{"formula": "an O vacancy in amorphous InGaZnO4 (cooled at 3 K/ps)", "case": "mean over sites, Fermi level at the conduction band minimum, against ½O2", "xc": "DD-PBE0", "remark": "a learned potential made the glass; not checked against measurements", "defect formation energy E^f[X^q] for q = +2 [eV]": 4.14}
{"formula": "CCHCHCO on Ni(111)", "xc": "rev-vdW-DF2", "remark": "this method missed its lab check", "formation energy relative to CH4(g), H2O(g) and H2(g) [eV]": 5.01}
{"formula": "NH2 adsorbed on Ru(10-15) with an O precoverage of 8.9 nm⁻²", "case": "1.35 nm² cell", "xc": "r²SCAN+rVV10//rev-vdW-DF2", "remark": "the same calculation in rev-vdW-DF2 missed its lab check on clean surfaces; the layer rearranges into a higher form than its reference, and a lower one may exist; the search may have missed a lower arrangement of the layer", "formation energy (reference species: NH3(g), H2(g)) [eV]": -0.57, "coverage-induced change in adsorption energy from the clean surface (positive if weaker) [eV]": 0.80}
{"formula": "H_O (one H on an O site) in amorphous In-Ga-Zn oxide with In:Ga:Zn = 3:1:2", "case": "mean over sites, Fermi level at the conduction band minimum, against ½O2 and ½H2", "xc": "HISS", "remark": "a learned potential made the glass; not checked against measurements; some of its traps are shallow in r2SCAN, and may ionise in a larger cell", "defect formation energy E^f[X^q] for q = -1 [eV]": 4.76}
{"formula": "Al(C2H5)(EtCp) adsorbed on Al-terminated RuAl(100)", "xc": "r²SCAN+rVV10//rev-vdW-DF2", "remark": "the same calculation in rev-vdW-DF2 missed its lab check", "E_form (ref. Al(s), CH4(g), H2(g)) [eV]": 8.32}
{"formula": "CH3CCHCCH2 on the mixed nickel/silicon-terminated NiSi (111) surface", "xc": "r²SCAN+rVV10//rev-vdW-DF2", "remark": "the same calculation in rev-vdW-DF2 missed its lab check", "formation energy (reference species: CH4(g), H2(g)) [eV]": 4.42}
{"formula": "interstitial F in amorphous In-Ga-Zn oxide (In:Ga:Zn = 2:2:1)", "case": "at a site where it rests at charge -1 as a fluoride ion, with F bonded to In at 2.19 Å, Ga at 2.21 Å, In at 2.21 Å, Fermi level at the conduction band minimum, against ½F2", "xc": "hybrid DFT (HSE06)", "remark": "a learned potential made the glass; not checked against measurements; one site in one model", "defect formation energy E^f[X^q] for q = -1 [eV]": -3.02}
{"formula": "(O2)_i in amorphous In–Ga–Zn–O (In:Ga:Zn = 2:1:2)", "case": "at a site beside a void where it rests at charge 0 as a triplet O2 molecule, with O bonded to Zn at 2.36 Å, and O bonded to no metal, Fermi level at the conduction band minimum, against O2 gas", "xc": "HISS", "remark": "a learned potential made the glass; not checked against measurements, and a related check on crystals missed; without dispersion; one site in one model", "defect formation energy E^f[X^q] for q = 0 [eV]": 1.34, "defect formation energy E^f[X^q] for q = -1 [eV]": 0.55, "defect formation energy E^f[X^q] for q = -2 [eV]": -0.11}
{"formula": "O interstitial in amorphous In-Ga-Zn-O (In:Ga:Zn = 2:1:1)", "case": "at a site where it rests at charge 0 as a peroxide ion, with O bonded to Ga at 2.05 Å, In at 2.49 Å, In at 2.60 Å, and O bonded to In at 2.15 Å, In at 2.21 Å, Fermi level at the conduction band minimum, against ½O2", "xc": "HSE06 (relaxed in HSE06)", "remark": "a learned potential made the glass; not checked against measurements, and a related check on crystals missed; one site in one model; includes a lasting rearrangement of the glass", "defect formation energy E^f[X^q] for q = 0 [eV]": 0.79}
{"formula": "CHCHCHCHCH adsorbed on Al-terminated θ-CuAl2(001)", "xc": "rev-vdW-DF2", "remark": "this method missed its lab check", "formation energy (reference species: CH4(g), H2(g)) [eV]": 5.06}
{"formula": "Ir(CO) on the mixed aluminum/iridium-terminated IrAl (110) surface", "xc": "RPBE//rev-vdW-DF2", "remark": "the same calculation in rev-vdW-DF2 missed its lab check", "formation energy relative to Ir(s), CH4(g), H2O(g) and H2(g) [eV]": 2.19}
{"formula": "N occupying the oxygen site in a-Ga2O3", "case": "at an O site originally bonded to Ga at 1.81 Å, Ga at 1.89 Å, Ga at 1.90 Å, Fermi level at the conduction band minimum, against ½N2 and ½O2", "xc": "DD-PBE0", "remark": "a learned potential made the glass; not checked against measurements, and a related check on crystals missed; one site in one model", "defect formation energy E^f[X^q] for q = +1 [eV]": 6.65, "defect formation energy E^f[X^q] for q = -1 [eV]": 2.81}
{"formula": "H interstitial near the SiO2/4H-SiC(1-100) interface", "case": "2.9 Å into the 4H-SiC from interface 1, bonded to 1 C + 1 Si at charge +1, bonded to 3 Si at charge -1, Fermi level at the VBM of 4H-SiC, against H2 molecules", "xc": "hybrid DFT (HSE06)", "remark": "one site in one model; its depth differs with its charge; not checked against measurements", "E^f (q = -1) [eV]": 4.21}
{"formula": "one added water molecule (whole or as two hydroxyls) in amorphous Ga-Zn oxide (Ga:Zn = 1:1)", "case": "at a site beside a void where it rests at charge 0 as two hydroxyls, with O bonded to Zn at 1.96 Å, Zn at 2.02 Å, Zn at 2.14 Å, and O bonded to Zn at 1.95 Å, Zn at 1.99 Å, Zn at 2.35 Å, Fermi level at the conduction band minimum, against water vapour", "xc": "DFT (r2SCAN)", "remark": "a learned potential made the glass; not checked against measurements, and a related check on crystals missed; without dispersion; one site in one model", "defect formation energy E^f[X^q] for q = 0 [eV]": -0.60}
{"formula": "CH3NH on W(110)", "xc": "r²SCAN+rVV10//rev-vdW-DF2", "remark": "the same calculation in rev-vdW-DF2 missed its lab check", "formation energy relative to CH4(g), NH3(g) and H2(g) [eV]": -0.45}
{"formula": "SiH3 on acac-precovered Ir(111) (1.9 acac/nm²)", "case": "1.61 nm² cell, acac: acetylacetonate", "xc": "r²SCAN+rVV10//rev-vdW-DF2", "remark": "the same calculation in rev-vdW-DF2 missed its lab check on clean surfaces; a bond is so stretched that an adsorbate may be little more than its pieces", "formation energy (reference species: SiH4(g), H2(g)) [eV]": -2.33}
{"formula": "interstitial O in amorphous In-Ga oxide (In:Ga = 2:1)", "case": "at a site where it rests at charge 0 as a peroxide ion, with O bonded to In at 2.14 Å, In at 2.15 Å, and O bonded to In at 2.27 Å, In at 2.28 Å, In at 2.63 Å, Fermi level at the conduction band minimum, against ½O2", "xc": "HISS", "remark": "a learned potential made the glass; not checked against measurements, and a related check on crystals missed; one site in one model; includes a lasting rearrangement of the glass", "defect formation energy E^f[X^q] for q = 0 [eV]": 0.30}
{"formula": "BBr2 on Mo(321)", "xc": "rev-vdW-DF2", "remark": "this method missed its lab check; some starts fell apart, so it may be short-lived", "formation energy relative to HBr(g), BH3(g) and H2(g) [eV]": -3.53}
{"formula": "H interstitial in amorphous In-Ga-Zn-O (In:Ga:Zn = 1:2:1)", "case": "mean over sites, Fermi level at the conduction band minimum, against ½H2", "xc": "HSE06 (relaxed in HSE06)", "remark": "a learned potential made the glass; not checked against measurements; some of its traps are shallow in r2SCAN, and may ionise in a larger cell", "defect formation energy E^f[X^q] for q = -1 [eV]": 0.48}
{"formula": "V_O filled by one H in amorphous In-Ga-O, In:Ga = 1:5", "case": "mean over sites, Fermi level at the conduction band minimum, against ½O2 and ½H2", "xc": "hybrid DFT (HSE06)", "remark": "a learned potential made the glass; not checked against measurements", "defect formation energy E^f[X^q] for q = +1 [eV]": 3.81}
{"formula": "interstitial O in amorphous In-Ga-Zn oxide (In:Ga:Zn = 1:3:2)", "case": "at a site where it rests at charge 0 as a peroxide ion, with O bonded to Ga at 1.87 Å, Zn at 2.03 Å, and O bonded to Zn at 2.13 Å, In at 2.20 Å, Fermi level at the conduction band minimum, against ½O2", "xc": "DD-PBE0", "remark": "a learned potential made the glass; not checked against measurements, and a related check on crystals missed; one site in one model; includes a lasting rearrangement of the glass", "defect formation energy E^f[X^q] for q = 0 [eV]": 0.87}
{"formula": "interstitial O in amorphous In-Ga-Zn oxide (In:Ga:Zn = 4:1:1)", "case": "at a site where it rests at charge 0 as a peroxide ion, with O bonded to In at 2.12 Å, In at 2.29 Å, and O bonded to Ga at 2.07 Å, In at 2.17 Å, In at 2.49 Å, Fermi level at the conduction band minimum, against ½O2", "xc": "DFT (r2SCAN)", "remark": "a learned potential made the glass; not checked against measurements, and a related check on crystals missed; one site in one model", "defect formation energy E^f[X^q] for q = 0 [eV]": 0.57}
{"formula": "peroxide O-O dimer (self-trapped holes, defect charge +2) in amorphous Ga-Zn-O (1:2 Ga:Zn)", "case": "on atoms within a few Å of an O site at the top of the valence band, originally bonded to Zn at 1.86 Å, Zn at 1.87 Å, Zn at 1.87 Å, Fermi level at the conduction band minimum, against the perfect film", "xc": "HISS", "remark": "a learned potential made the glass; not checked against measurements, and a related check on crystals missed; one site in one model", "defect formation energy E^f[X^q] for q = +2 [eV]": 5.71}
{"formula": "adsorbed CH2CH on the Si-terminated (011) facet of PtSi (axes chosen so that b < a < c)", "xc": "r²SCAN+rVV10//rev-vdW-DF2", "remark": "the same calculation in rev-vdW-DF2 missed its lab check", "formation energy (reference species: CH4(g), H2(g)) [eV]": 1.70}